1. Te7O12F4 (space group P1): r2SCAN+rVV10 volume 15.7 Å^3/atom
2. Li2CdSiO4 (space group Pmn21): r2SCAN, of the electrons alone, at long wavelengths refractive index n 1.746, birefringence Δn 0.070
3. KC2N2I (space group C2/m): HSE06 calculated Eg 5.71 eV
4. CsRh2Si2 (space group I4/mmm): r2SCAN ΔEf -0.57 eV per atom
5. NaP2 (space group P2_1/m): the learned potential PET-MAD, at its own relaxed structure and not DFT's MLFF-relaxed volume 24.08 Å^3/atom, MLIP formation energy of the MLIP-relaxed structure -0.351 eV per atom, energy above the hull after geometry optimization with a machine-learning force field alone 61 meV/atom
6. RhH2 (space group Fm-3m): r2SCAN+rVV10 crystal density 8.66 g/cm^3, decomposition energy ΔEd (compound minus competing phases) 18 meV/atom, E_coh per atom 3.50 eV per atom, density of states at the Fermi energy 0.24 per eV per atom
7. FeOCl-type titanium nitride iodide: HSE06 calculated direct band gap 0.55 eV
8. ScZr2Ru2Cu (space group P-3m1), wavelength: 633, thickness: 10: PBE, for the best-conducting or the mean polarisation lowest plasmon energy ħω_p (highest-conductivity or averaged polarization) 12.47 eV